Calculated properties

V2N [P-31m], dissolved Sn, rich limits set by the pure elements or spontaneous vacancies, ignoring other compounds
functional: RPBE on r2SCAN geometries
remark: the same calculation in r2SCAN missed its lab check; this route is in doubt
activation energy for V-vacancy-mediated diffusion at equilibrium under V-rich conditions, referenced to the most stable site: 4.60 eV
equilibrium activation energy Q for diffusion via V vacancies in the N-rich limit, measured from its lowest-energy site: 3.33 eV

vanadium nitride [P-6m2, no. 187], Rh impurity, Δμi ≤ 0 and vacancy E_f ≥ 0 as the only bounds on the rich limits, no limits from other compounds
functional: r2SCAN meta-GGA
remark: this method missed its lab check
activation energy for V-vacancy-mediated diffusion at equilibrium under V-rich conditions, referenced to the most stable site: 6.76 eV
equilibrium activation energy Q for diffusion via V vacancies in the N-rich limit, measured from its lowest-energy site: 4.05 eV